First-principles data

Calculations on OH-terminated α-quartz SiO2(0001) (9.7 geminal OH per nm²) after uptake of 1.4 HF per nm² (1.44 nm² slab cell) with HSE06//r2SCAN+rVV10 yield a HOMO level of the slab relative to vacuum of -8.89 eV and a conduction band minimum of the slab relative to vacuum of -1.33 eV. With DD-PBE0 on HSE06 geometries, we obtain for Si on Ga's site next to interstitial F in InGaZnO4 [P2/m] (Ga and Zn ordered in rows, charge +1, spin 1/2, about C1 symmetry, nucleus: Zn with 5 O at 1.95 to 2.17 Å, 2.0 Å from the atom with the most spin) (remark: a lower, rearranged state exists) a CQ(⁶⁷Zn) of -23.0 MHz and a site spin magnetisation (Voronoi-cell integration) of -0.004 electrons. Calculations on the surface reaction SiCH3* + H* → CH4* + Si* on the Ru(0001) surface with RPBE//rev-vdW-DF2 (remark: only an estimate, as no saddle converged) yield an activation energy relative to the separately adsorbed reactants of 2.22 eV. With r2SCAN+rVV10, we obtain for the reaction [C2H5S]* + HfCp(NMe2)3 → NMe2* + [C2H5S]Hf(C5H5)(NMe2)2 (HfCp(NMe2)3 = (cyclopentadienyl)tris(dimethylamido)hafnium) at a full inhibitor layer of ethanethiol (bound by EtSH + OH* → C2H5S* + H2O; 3.3 per nm²) on amorphous HfO2 with 6.7 OH/nm² (in-plane cell area 1.19 nm²) (remark: not checked against measurements; one patch of a glass that a learned potential made) an adsorbed-product state energy with respect to the isolated reactants of -0.57 eV. With rev-vdW-DF2, we obtain for Mo((CH3)3CN)2Cl2 adsorbed on Mo(110) precovered with 6.8 N per nm² (slab cell with a surface area of 1.75 nm²) (remark: this method missed its lab check on clean surfaces; the surface itself rearranges; the layer rearranges into a higher form than its reference, and a lower one may exist; it may split as it lands) a ΔE_ads (negative for stable adsorption) of -3.33 eV.